With TASK, we obtain for the (100) surface of cotunnite PbCl2 (space group Pnma) (7.7 Å film) an electron affinity of 1.85 eV.